Calculated properties

Crystal	Space group	Functional	Remark	E_mix (ref. TiPt3 and ZrPt3, both Pm-3m) [meV per atom]
Pt9Ti2Zr	P-3m1	vdW-DF2	doubtful: it includes the strain energy of another functional's geometry	4.564